Simulation summary

Sn4PbTe5 [I4] | HISS | hole conductivity effective mass (directional harmonic mean): 0.048 m0
CuKC2 [P4/mmm, No. 123] | SG4 | hole conductivity effective mass (directional harmonic mean): 1.042 m0 | Voigt–Reuss–Hill shear modulus: 17.24 GPa | Young's modulus (Voigt–Reuss–Hill average): 44.24 GPa | elastic stiffness c11: 28.33 GPa | elastic stiffness c12: 12.94 GPa
NaAsTe2 [R-3m, No. 166] | DFT (LDA) | hole conductivity effective mass (directional harmonic mean): 0.368 m0
NaKRbSb [P63mc, No. 186] | DFT (LDA) | hole conductivity effective mass (directional harmonic mean): 0.669 m0 | Voigt–Reuss–Hill shear modulus: 10.39 GPa | Young's modulus (Voigt–Reuss–Hill average): 25.98 GPa | elastic stiffness c11: 33.92 GPa | elastic stiffness c12: 11.00 GPa
Ca4Po3S [Pm-3m, No. 221] | DFT (PBEsol) | hole conductivity effective mass (directional harmonic mean): 0.246 m0 | Voigt–Reuss–Hill shear modulus: 24.68 GPa | Young's modulus (Voigt–Reuss–Hill average): 61.30 GPa | elastic stiffness c11: 90.71 GPa | elastic stiffness c12: 14.00 GPa
RuNbP [F-43m, No. 216] | DFT (r2SCAN) | hole conductivity effective mass (directional harmonic mean): 0.597 m0
NaGaGeBrCl5 [P1] | DFT (PBEsol) (remark: doubtful) | hole conductivity effective mass (directional harmonic mean): 2.071 m0
LiSr2O6I [R-3] | DFT (PBEsol) (remark: doubtful) | hole conductivity effective mass (directional harmonic mean): 1.923 m0
scandium tantalate (ScTaO4) [P21/c, No. 14] | DFT (LDA) | hole conductivity effective mass (directional harmonic mean): 2.588 m0
TlCdFCl2 [P21/m] | hybrid DFT (HSE06) (remark: doubtful) | hole conductivity effective mass (directional harmonic mean): 2.548 m0
ordered Na0.8Li0.2I [R-3m, No. 166] | DFT (r2SCAN) | hole conductivity effective mass (directional harmonic mean): 0.880 m0
Al2TeSSe [Cc, No. 9] | TASK | hole conductivity effective mass (directional harmonic mean): 0.734 m0
Li2NaP [R3m, No. 160] | TASK (remark: doubtful) | hole conductivity effective mass (directional harmonic mean): 0.606 m0
Ca2Cs2AsP [P4mm, No. 99] | DFT (r2SCAN) (remark: doubtful: two programs disagree under PBEsol) | hole conductivity effective mass (directional harmonic mean): 1.204 m0
HgCuNaGeSSe3 [P1, No. 1] | DFT (r2SCAN) | hole conductivity effective mass (directional harmonic mean): 0.305 m0
Cu2RbCsBrCl3 [Cm, No. 8] | PBEsol+U (remark: doubtful) | hole conductivity effective mass (directional harmonic mean): 3.116 m0